Computed values

compound & symmetry & method & distance to the next valence band [eV] \\
\hline
BaSnSiSe$_4$ & No. 11 & r2SCAN+rVV10 & 0.00 \\
CsScGeSe$_3$ & No. 11 & r2SCAN+rVV10 & 0.49 \\
C$_{13}$H$_6$F$_5$NO$_2$ & No. 2 & r2SCAN+rVV10 & 0.00 \\
La$_3$ScS$_6$ & No. 148 & r2SCAN+rVV10 & 0.00 \\
Ba$_2$SrAl$_2$P$_4$ & No. 12 & r2SCAN+rVV10 & 0.25 \\
C$_{12}$H$_{10}$Br$_4$Hg$_2$N$_4$ & No. 2 & r2SCAN+rVV10 & 0.02 \\
CsLaCdS$_3$ & No. 63 & r2SCAN+rVV10 & 0.00 \\
Mg$_2$Sn$_3$O$_8$ & No. 12 & DFT (r2SCAN) & 0.00 \\